{"compound": "Au₄Br₃Cl", "space_group": "#44", "method": "HSE06", "remark": "doubtful: it includes the strain energy of another functional's geometry", "mixing energy relative to AuCl and AuBr in the I41/amd structure [meV per atom]": 0.806}